## intermediate in aqueous H₂O₂ oxidation of the Si-Si bond of Si(OH)₃-Si(SiH₃)₃, a silicon cluster model, 3 further explicit waters, etchant at 1 mol/L, multistep oxidation; at this point: adduct
ωB97M-V/SMD//B3LYP-D4 results
Wiberg bond index of the Si–Si bond to the leaving group: 0.83
IAO partial charge of the central Si: 1.54 e
IAO atomic charge on the departing Si atom: -0.26 e

## Ni(CH3C(O)CHC(CH2)O)(acac) adsorbed on Al-terminated Ni2Al3(10-11), acac: acetylacetonate
optB88-vdW//rev-vdW-DF2 results
remark: the same calculation in rev-vdW-DF2 missed its lab check
reaction energy to form it from solid nickel and gaseous CH₄, H₂O and H₂: 5.36 eV

## second transition state in the aqueous cleavage of the Si-O bond of Si-OH at a corner of the cage Si4O6, whose other corners bear H (a cluster model of SiO2) by water (helped by H3PO4), 3 further explicit waters, etchant at 1 mol/L, associative path; at this point: 2 H transfers
ωB97M-V/SMD//B3LYP-D4 results
remark: a structure keeps a stray imaginary mode
WBI of the Si–O bond to the leaving group: 0.77
IAO partial charge of the central Si: 1.86 e
IAO atomic charge on the departing O atom: -0.89 e

## Co (space group Fm-3m), Ti-N pair (Ti on Co's site and interstitial N), 108-site supercell, 3.92 Å apart, sharing 1 host neighbour, N beside 6 Co
r2SCAN results
atomic magnetic moment of titanium: 0.71 μ_B
atomic magnetic moment of nitrogen: 0.04 μ_B

## Al vacancy near the interface of SiO₂ on polar Al₀.₂₅Ga₀.₇₅N surfaces, 5.8 Å deep in Al₀.₂₅Ga₀.₇₅N, measured from interface 1 (metal-polar (0001) face of Al₀.₂₅Ga₀.₇₅N against SiO₂), 4 N neighbours
HSE06 results
remark: one site in one model; the defect moves or rebonds away from this site; not converged with the cell's size; an unsure charge correction; a broken-symmetry spin state; this method missed its lab check
effective correlation energy U_eff at charge state +2: 0.11 eV

## amorphous Si3N4 with 4.3 NH2 and 4.3 NH per nm², C atom (in a molecule with no bond to the surface; bonded to H, 2 C and Ru; one of 8 alike) of intact adsorbed Ru(EtCp)2, coverage 0.86 per nm²
HSE06 ΔSCF on r2SCAN+rVV10 geometries results
remark: its lab check passed, but had no case like this; one small patch, and a learned potential made the glass; the surface is metastable, as it has a lower form
C 1s binding energy (referenced to the vacuum level of the adsorbate-free surface, calibrated to one measured line): 289.00 eV

## amorphous In-Ga-Zn oxide (In:Ga:Zn = 3:2:1), O atom (of a hydroxyl; neighbours In at 2.15 Å (which has 6 O), In at 2.19 Å (5 O), Zn at 2.42 Å (5 O); H at 0.985 Å; 0.98 Å from the defect) at interstitial H (charge +1; as a hydroxyl; nearest metals In at 2.4 Å, In at 2.6 Å, Ga at 2.6 Å, Ga at 2.6 Å and Zn at 2.7 Å), 1 eV broadening, energy scale calibrated to ZnO's measured peak
r2SCAN with half a core hole results
remark: such values missed their lab check; a learned potential made the glass
rising-edge energy at 0.25 Mb in the O K-edge absorption spectrum: 533.35 eV
centroid energy of the O K-edge absorption spectrum between 528 and 548 eV: 539.77 eV
O K-edge XANES peak energy (peak 1 of 2): 535.0 eV
energy of the 2nd of 2 maxima in the oxygen K-edge X-ray absorption spectrum: 540.3 eV

## interstitial H in amorphous InGaZnO4, 168-atom sample no. 4
r2SCAN + transition-state theory results
remark: a learned potential made the glass; not checked against measurements
H/D diffusivity ratio, D_H/D_D, at 300 °C: 1.8

## α-cristobalite SiO2(101) with 4.9 single silanols per nm², band of the bend of OH bonded to Ir and Si (one mode per cell) at the reacting site after the step O-H* + Ir(EtCp)(cod) → O-Ir(cod)* + EtCpH (cod = 1,5-cyclooctadiene), 1.6 nm² cell
rev-vdW-DF2 results
remark: such values missed their lab check in r2SCAN+rVV10; the product may have lower forms
harm. freq.: 1032 1/cm

## amorphous HfO2 with 6.7 OH per nm², then modified (OH replaced by Cl: 6.7 per nm²), recoil ejection of HfCl from the surface, kick along the outward normal to the group HfCl as a whole, which has 2 Hf-O and 3 Hf-Cl bonds to the surface and whose Hf lies 2.37 Å below the highest atom, 1.19 nm² cell at 0 K
r2SCAN+rVV10 on r2SCAN geometries results
remark: not checked against measurements; a learned potential made the glass
unrelaxed removal energy of neutral HfCl (all atoms fixed): 18.10 eV

## gas-phase oxidative addition Rh(EtCp)(CO) + H2S → RhH(EtCp)(SH)(CO)
ωB97X-D3(BJ) results
Hirshfeld partial charge on the Rh atom of the first reactant: 0.21 e
second reactant's reacting S–H bond length: 1.34 Å
BO_Mayer(S–H) of the reacting bond in reactant 2: 0.99
charge on the sulfur centre in the second reactant by Hirshfeld partitioning: -0.13 e

## SiH₂OC(CH₃)(CHC(CH₃)(O)) adsorbed on the Ir (100) facet
optB88-vdW//rev-vdW-DF2 results
remark: the same calculation in rev-vdW-DF2 missed its lab check
reaction energy of formation from gaseous CH₄, H₂O, SiH₄ and H₂: 1.62 eV

## clean (110)-oriented RuAl surface, C atom (bonded to H and 2 C, and to Al and Ru of the surface; one of 2 alike) of intact adsorbed RuCp2, at a coverage of 1.00/nm²
RPBE ΔSCF on r2SCAN+rVV10 geometries results
remark: not checked against measurements; partly dissociated, with a bond stretched by over 18%; at best metastable, as a reacted form is lower
C 1s core-level shift relative to C bonded to H, 2 C and Ru in gas-phase RuCp2 (adsorbate-free surface's work function added): -1.01 eV

## protonolysis reaction BCl(OH)₂(g) + H₂O(g) → B(OH)₃(g) + HCl(g)
ωB97X-D3(BJ) results
ΔS_r(T = 298 K, P = 1 bar): -13.6 J/(mol K)
vibrational zero-point term in Δ_rH: -2.1 kJ/mol

## added Si atom in a-Ni₆₀Nb₄₀, geometry-optimized from the largest cavities, site average
r2SCAN results
remark: not checked against measurements; a learned potential made the glass
E_sol vs. bulk Si: -1.20 eV
transition-state solution energy for the easiest hop, relative to bulk silicon: 0.21 eV

## zinc-blende indium phosphide, Nb incorporated on the In sublattice, total spin moment of 1 μB in the +1 charge state and 2 μB in the 0 charge state
HSE06 + one-dimensional multiphonon theory results
remark: other routes probably dominate; depends on where the coupling is taken; such values missed their lab check badly, and real capture can be far faster
direct MPE electron capture cross section at 300 K (initial charge +1): 1.4e-24 cm²
direct MPE electron capture cross section at 450 K (initial charge +1): 2.4e-23 cm²
direct multiphonon electron capture coefficient at 300 K for the defect in charge state +1: 5.9e-17 cm³/s